Calculated properties

When SnGeSi6 (space group Pmm2) is calculated with GFN1-xTB (tight binding) (remark: without LO-TO splitting), the highest zone-center phonon is 461 cm-1.
We ran DFT-PBEsol on Y₂Ir₂Cu (space group Immm, orthorhombic) (remark: without LO-TO splitting) and found that its highest zone-center phonon is 221 cm-1.
We ran DFT-PBEsol on B₃N₂As (space group I-4m2, tetragonal) (uniaxially strained by +0.75% along [110]) (remark: without LO-TO splitting) and found that its highest zone-center phonon is 987 cm-1.
When KIrS₂ (space group R-3m, rhombohedral) is calculated with PET-MAD-S 1.6+D3(BJ) (machine-learned potential) (remark: without LO-TO splitting), the highest zone-center phonon is 317 cm-1.
We ran DFT-PBEsol on AlZr2Sn (space group I4/mmm) (remark: without LO-TO splitting) and found that its highest zone-center phonon is 262 cm-1.
We ran DFT-r2SCAN on Li₂CdSnSe₄ (space group I-42m, tetragonal) (remark: without LO-TO splitting) and found that its highest zone-center phonon is 348 cm-1.
When CsFeF₆ (space group R-3m, rhombohedral) is calculated with DFT-PBEsol (remark: without LO-TO splitting), the highest zone-center phonon is 667 cm-1.
We ran DFT-PBEsol on Ga₂AlN₃ (space group I-4m2, tetragonal) (uniaxially strained by +1.6% along [110]) (remark: without LO-TO splitting) and found that its highest zone-center phonon is 725 cm-1.
When HgNi (space group Pm-3m, cubic) ((001) biaxial strain, ε = -2.25%) is calculated with PET-MAD-S 1.6 (machine-learned potential) (remark: without LO-TO splitting), the highest zone-center phonon is 185 cm-1.
We ran MEAM (force field) on cubic TiC (uniaxially strained by -1.5% along [001]) (remark: without LO-TO splitting) and found that its highest zone-center phonon is 721 cm-1.
When FrLi3S2 (space group P-3m1) is calculated with DFT-r2SCAN (remark: without LO-TO splitting), the highest zone-center phonon is 666 cm-1.
We ran r2SCAN+D3(BJ) on ordered InTe₀.₂₅Se₀.₅S₀.₂₅ (space group Cm, monoclinic) ((100) biaxial strain, ε = -3%) (remark: without LO-TO splitting) and found that its highest zone-center phonon is 286 cm-1.
We ran PET-OMAD-S (machine-learned potential) on ordered Sn₀.₇₅Si₀.₂₅O₂ (space group Immm, orthorhombic) (remark: without LO-TO splitting) and found that its highest zone-center phonon is 796 cm-1.
We ran DFT-r2SCAN on AgIn₂AsS₂ (space group I-4m2, tetragonal) (external pressure of 1 GPa) (remark: without LO-TO splitting) and found that its highest zone-center phonon is 301 cm-1.
When AgBiF₄ (space group I4₁/amd, tetragonal) is calculated with DFT-PBEsol (remark: without LO-TO splitting), the highest zone-center phonon is 410 cm-1.
We ran DFT-HSE06 on ordered Mg₀.₂₅Hg₀.₂₅Zn₀.₅Se (space group P-4m2, tetragonal) (remark: without LO-TO splitting) and found that its highest zone-center phonon is 317 cm-1.
When ordered In₀.₈Ga₀.₂P₀.₆As₀.₄ (space group R3m, rhombohedral) is calculated with GFN1-xTB (tight binding) (remark: without LO-TO splitting), the highest zone-center phonon is 360 cm-1.
We ran Stillinger-Weber (force field) on ZnCd3SSe2Te (space group Cm) (remark: without LO-TO splitting) and found that its highest zone-center phonon is 407 cm-1.
We ran EAM (force field) on Ti₃Ag (space group Pm-3n, cubic) ((001) biaxial strain, ε = -2%) (remark: without LO-TO splitting) and found that its highest zone-center phonon is 408 cm-1.
We ran DFT-PBEsol on TiTaWAl (space group Pmmm, orthorhombic) (remark: without LO-TO splitting) and found that its highest zone-center phonon is 356 cm-1.
When Al₃As₂Sb (space group P3m1, trigonal) is calculated with DFT-r2SCAN (remark: without LO-TO splitting), the highest zone-center phonon is 375 cm-1.
We ran DFT-r2SCAN on Cu₂ZnGeTe₃S (space group Cm, monoclinic) (uniaxially strained by +2.4% along [010]) (remark: without LO-TO splitting) and found that its highest zone-center phonon is 300 cm-1.
We ran DFT-PBEsol on Au₂SiSb (space group R-3m, rhombohedral) (remark: without LO-TO splitting) and found that its highest zone-center phonon is 241 cm-1.
When CsMgBeBr₅ (space group P1, triclinic) (at the lattice parameters of CsMgBeCl₅) is calculated with DFT-r2SCAN (remark: without LO-TO splitting), the highest zone-center phonon is 560 cm-1.